crystal; symmetry; case; functional; result
GaIn2PAs2; Pm; -; PET-OMAD-S (machine-learned potential); lowest zone-center optical phonon frequency (negative if imaginary) 39.17 cm^-1
ordered PbSe0.4S0.4Te0.2; Immm; -; PET-OMat-S (machine-learned potential); lowest zone-center optical phonon frequency (negative if imaginary) -55.97 cm^-1
NbNa2CsSe4; I-42m; -; PBEsol; lowest zone-center optical phonon frequency (negative if imaginary) 35.08 cm^-1
In2AsBi; I-42d; -; SevenNet-0 (machine-learned potential); lowest zone-center optical phonon frequency (negative if imaginary) 38.49 cm^-1
Be4KAs3; P4/mmm; -; PBEsol; lowest zone-center optical phonon frequency (negative if imaginary) 69.73 cm^-1
SnZnP14; Pnma; uniaxial strain ε = +1.5% along [010]; PBEsol; lowest zone-center optical phonon frequency (negative if imaginary) 24.12 cm^-1
Ga2Mg2S2Se3; P-3m1; -; optPBE-vdW; lowest zone-center optical phonon frequency (negative if imaginary) 27.67 cm^-1
BeZn2SSe2; Imm2; -; PBEsol; "lowest zone-center optical phonon frequency (negative if imaginary) 70.90 cm^-1; ⟨ε∞⟩ 6.574; directionally averaged long-wavelength refractive index 2.564"